Calculated properties

Q: What does CCSD(T) with measured sublimation enthalpies give for the reaction 1/2 [Cu(Me-amd)]2(g) + Al(CH3)3(g) → Cu(s) + Al(Me-amd)(CH3)2(g) + CH3(g) (Me-amd: N,N'-dimethylacetamidinate)?
A: The enthalpy change of the reaction at 298 K is 0.07 eV.

Q: What does r2SCAN ΔSCF give for the silicon-calcium pair (Si_Zr–Ca_Zr) in monoclinic zirconia (charge -2, atom: Ca with 7 O at 2.20 to 2.43 Å, part of the defect) (remark: such values missed their lab check, which had only other elements)?
A: The ΔE_B(Ca 2p) relative to Ca_Zr (q = -2) is 0.49 eV, the Ca 2p initial-state CLS vs. Ca_Zr (q = -2) is 0.48 eV and the final-state contribution to the Ca 2p core-level shift relative to Ca on the Zr site in charge state -2 is 0.01 eV.

Q: What does PBEsol give for Co at the Σ9 (114)[1-10] symmetric tilt grain boundary in fcc Ir (one solute atom per 1.25 nm²) (remark: the same calculation in r2SCAN missed its lab check)?
A: The segregation energy at the preferred site with respect to the substitutional position in bulk Ir (negative = exothermic) is -0.34 eV.

Q: What does B3LYP-D4/C-PCM give for attack by two HF(aq) on the SiN_x model cluster Si(NHSiH3)2(NH2)-NH2 with rupture of the Si–N bond (associative mechanism, 3 additional explicit waters, preformed etchant complex at 1 mol/L) (remark: this method missed its lab check; ωB97M-V's Si-N barriers are far below those from measured etch rates)?
A: The rise in G at 25 °C evaluated between the same two points as the ωB97M-V barrier is 32.8 kJ/mol.

Task: estimate the HSE06 result for the O interstitial near the SiO2/4H-SiC(11-20) interface (1.7 Å into the 4H-SiC from interface 2, bonded to 3 Si at charge +2, bonded to 1 C + 1 Si at charge -2) (remark: one site in one model; shallow levels aren't counted; includes a wider rearrangement of the stack; the defect moves or rebonds away from this site).
Answer: stable charge state at the VBM of 4H-SiC 2 e and stable charge state for E_F at the 4H-SiC conduction band minimum -2 e

Task: estimate the PBEsol ΔSCF on HSE06 geometries result for a Ga atom (bonded to 2 N at 1.87 to 1.91 Å, 1 O at 1.93 Å and 1 F at 2.08 Å; bonded to the added F; 0.7 Å into the GaN from the interface at the Ga face (0001) of GaN) at an N vacancy with added F (charge +2; 1.4 Å into the GaN from the interface at the Ga face (0001) of GaN) in a stack of GaN capped with SiO2 on its polar surfaces (remark: atoms' shifts narrowly missed their lab check; one small model of the interface; a final state kept from drawing electrons into an empty level).
Answer: ΔE_B(Ga 2p) relative to the same atom in the defect-free system 1.43 eV, initial-state Ga 2p binding energy shift relative to the same atom in the defect-free structure 1.34 eV and core-hole screening contribution to the Ga 2p shift with respect to the same atom in the absence of the defect 0.09 eV

Q: What does harmonic transition-state theory on optB88-vdW//rev-vdW-DF2 give for the reaction SiH4* → SiH3* + H* on Si-terminated C54-TiSi2(111) precovered with 3.9 (Cp) per nm² (slab area 1.82 × 10⁻¹⁴ cm² per cell) (remark: the same calculation in rev-vdW-DF2 missed its lab check on clean surfaces' barriers; the layer has a lower arrangement that the search missed; the saddle has no imaginary mode on a rigid slab; the barrier may be too low, as DFT didn't follow the whole path)?
A: The log₁₀ of the forward rate constant k_f (s⁻¹) at 200 °C is 0.4, the log₁₀ of the forward rate constant k_f (s⁻¹) at 300 °C is 2.0, the log₁₀ of the forward rate constant k_f (s⁻¹) at 400 °C is 3.2 and the log10(s_r) at 300 °C, with s_r the reactive sticking coefficient without blocking by the layer is -8.9.

Task: estimate the HSE06 result for substitutional rhenium on the gallium site (Re_Ga) in monoclinic gallium oxide (charge +1, spin 3/2, on the Ga site with 6 O at a mean 2.00 Å, about Cs symmetry, nucleus: Ga with 6 O at 1.91 to 2.13 Å, 3.11 Å from the atom with the most spin, mean of 2 alike) (remark: the isotropic part lacks core polarization).
Answer: ⁶⁹Ga principal hyperfine coupling constant (smallest in magnitude) 46.7 MHz, ⁶⁹Ga A-tensor eigenvalue of intermediate magnitude 46.8 MHz and ⁶⁹Ga principal hyperfine coupling constant (largest in magnitude) 50.6 MHz

Q: What does G0W0@ωB97X-D3(BJ)//ωB97X-D3(BJ) give for gaseous Mn2(CO)10 (name: dimanganese decacarbonyl) (remark: not checked against measurements)?
A: The vertical ionization energy from occupied level 13 (counted from the HOMO, degenerate levels as one) is 17.2 eV, the vertical ionization energy from occupied level 14 (counted from the HOMO, degenerate levels as one) is 19.0 eV, the vertical ionization energy from occupied level 15 (counted from the HOMO, degenerate levels as one) is 19.8 eV, the vertical ionization energy from occupied level 16 (counted from the HOMO, degenerate levels as one) is 20.2 eV and the vertical ionization energy from occupied level 17 (counted from the HOMO, degenerate levels as one) is 34.9 eV.

Q: What does HISS + transition-state theory with r2SCAN prefactors give for an interstitial O2 molecule in a-GaZnO with Ga:Zn = 5:1 (averaged over void-adjacent sites) (remark: a learned potential made the glass; not checked against measurements; it may sooner change its charge at most sites; a lower hop is often missed; one hop doesn't show how mobile it is)?
A: The log₁₀(k/s⁻¹) of the lowest-barrier O2 migration hop at 100 °C, q = 0 is -14.2, the log₁₀(k/s⁻¹) of the lowest-barrier O2 migration hop at 250 °C, q = 0 is -6.6 and the log₁₀(k/s⁻¹) of the lowest-barrier O2 migration hop at 400 °C, q = 0 is -2.3.

Q: What does r²SCAN give for the yttrium-yttrium pair (Y_Zr–Y_Zr) in HZO [Pc] (ferroelectric orthorhombic phase with alternating (001) planes of Hf and Zr, q = 0) (remark: such values missed their lab check)?
A: The O 1s binding energy shift from the defect-free crystal in the initial-state approximation, for one atom 3.1 Å from the defect centre (lower value of 2 site types at this distance) is -0.46 eV, the initial-state O 1s core-level binding energy shift relative to the pristine crystal for an atom 3.1 Å from the defect center (higher value of 2 inequivalent site types at that distance) is -0.09 eV, the initial-state O 1s BE shift vs. pristine bulk (one atom, 3.3 Å from defect center) is -0.39 eV, the initial-state O 1s BE shift vs. pristine bulk (one atom, 3.7 Å from defect center) is 0.10 eV, the initial-state O 1s BE shift vs. pristine bulk (one atom, 3.9 Å from defect center) is -0.31 eV and the initial-state chemical shift of the oxygen 1s binding energy, referenced to the perfect host, for the atom with the 3rd highest value among 3 distinct kinds located 4.0 Å from the centre of the defect is -0.31 eV.

Q: What does r2SCAN+rVV10 give for Al-W co-doped m-ZrO2 (P21/c), 6.25 cat% Al and 3.12 cat% W (fully relaxed, single Zr29Al2WO64 SQS) (remark: not checked against measurements)?
A: The energy relative to the polar o-phase (Pca2_1) is -27.8 meV per formula unit.

Q: What does RPBE//r2SCAN+rVV10 give for the etch step F(g) → F (on the site's own Si), with none of the surface's bonds parted (the first reaction of F• near the Si-Si back bond of (*Si)3SiCl) on Si(111) capped by a monolayer of Cl, one on each topmost Si (periodic surface cell, 1.15 nm² in area) (remark: not checked against measurements; its electronic state is in doubt)?
A: The E(product) − E(separated reactants) is -2.50 eV.

Task: estimate the r2SCAN+rVV10 result for Rh_1 on W(100) (remark: the slab's magnetism may be an artefact).
Answer: nearest W neighbor distance at the minimum-energy binding site 2.58 Å, z_ad − z_top(clean) at the lowest-energy site 1.25 Å, QTAIM (Bader) charge at the minimum-energy site -0.92 e and size of the adatom's Hirshfeld spin moment at its lowest-energy binding site 0.00 Bohr magnetons

Q: What does r2SCAN+rVV10 give for the band of the torsion of CH3 bonded to three Mo (mixed with the rock of CH3 bonded to three Mo; one mode per cell) at the reacting site after the step AlMe3 → AlMe2* + Me* on clean Mo(110) surface (computational cell 1.1 nm² in area) (remark: the product may have lower forms)?
A: The portion of the band attributable to the stated motion is 74 %.

Q: What does DD-RSH-CAM give for Gd on Ga's site in GaAl7N8 [Cm] (an ordered alloy)?
A: The minimum Gd–N interatomic distance in charge state +1 is 2.17 Å, the off-center displacement of Gd (charge state +1) is 0.16 Å, the minimum Gd–N interatomic distance in charge state 0 is 2.18 Å and the off-center displacement of Gd (charge state 0) is 0.04 Å.

Q: What does RPBE//rev-vdW-DF2 give for SiHN(C(CH3)(NCH3))(CH3) adsorbed on Ni/Si-terminated NiSi(010) (axes b < a < c) (remark: the same calculation in rev-vdW-DF2 missed its lab check)?
A: The reaction energy of formation from gaseous CH4, NH3, SiH4 and H2 is 4.64 eV.

Q: What does r2SCAN with HSE06 band edges give for W on Mg's site in MgAl2O4 spinel [Fd-3m]?
A: The highest stable defect charge state is 4 e and the lowest thermodynamically stable charge state is -2 e.

Q: What does r²SCAN give for Cr-doped wurtzite GaN with Cr on 4.17% of cation sites (stress-free, single Ga46Cr2N48 special quasirandom structure, collective polarization reversal through the hexagonal-BN-like intermediate) (remark: not checked against measurements)?
A: The transition-state energy for polarization switching, relative to the initial polar state is 452.5 meV per formula unit and the energy of the switched state relative to the initial state, with the dopant sites unchanged is 0.0 meV per formula unit.

Q: What does r2SCAN+rVV10 give for the etch step (*O)3SiF + HF(g) + NH3(g) → (*O)2SiF2 + *OH + NH3(g) (HF breaking the Si-O back bond, with NH3 as the proton's relay) on a-SiO2 (1.4 free OH nm⁻²) (reacting Si: initial d(Si-F) = 1.58 Å, d(Si-O) = 1.62, 1.64, 1.66 Å, 1.66 Å bond broken, 1.45 nm² supercell) (remark: one patch of a glass that a learned potential made; one site of one small amorphous model; the saddle covers only a later part of the step; the surface is metastable, as it has a lower form)?
A: The Δμ_z per cell (TS − initial surface, z pointing out of the surface) is 0.46 e Å.

Q: What does r2SCAN+rVV10 give for the reaction NH2N(CH3)2(g) → NH2* + N(CH3)2* (dissociative adsorption) at the two atoms of one dimer (bare As and bare As) on c(4×4)β reconstruction of clean GaAs(001) (site: central dimer of a block, cell area: 1.28 nm²) (remark: other bonds change too)?
A: The zero-point energy correction to the reaction energy from the separated reactants to the product is -0.04 eV.

Task: estimate the r²SCAN result for O_i at the mixed-type threading dislocation (b = a+c) in aluminum nitride [P63mc] (1/3⟨11-23⟩(1-100) slip system, dislocation line along [0001], lowest-energy core configuration found, 1 defect per 10.0 Å of dislocation length) (remark: this method missed its lab check in Si; may not be converged with the cell's size).
Answer: binding energy to the dislocation in charge state 0 (positive = attractive) 5.12 eV, binding energy to the dislocation in charge state +1 (positive = attractive) 5.40 eV, binding energy to the dislocation in charge state -1 (positive = attractive) 5.39 eV and binding energy to the dislocation in charge state -2 (positive = attractive) 5.66 eV

Task: estimate the optB88-vdW on rev-vdW-DF2 geometries result for an ordered monolayer of the carboxylic acid C7H5F9O2 (R-COOH → RCOO* + H*, R = 1H,1H,2H,2H-perfluorohexyl, H* on a surface anion) on bare α-Al2O3(0001) (remark: not checked against measurements; a small difference, which magnifies errors; at one density or more, includes a rearrangement of the surface).
Answer: differential reaction energy per molecule from 2.56 to 3.41 molecules/nm² (negative = favorable) -3.4 eV

Task: estimate the r²SCAN result for an O atom (bonded to 1 In and 2 Ga at 1.97 to 2.12 Å) in In-Ga-O in the amorphous phase (In:Ga at. ratio 1:2) (defect-free, melt-quenched sample 4) (remark: such values missed their lab check; a learned potential made the glass).
Answer: ¹⁷O C_Q 5.05 MHz and asymmetry parameter η of the electric field gradient tensor 0.41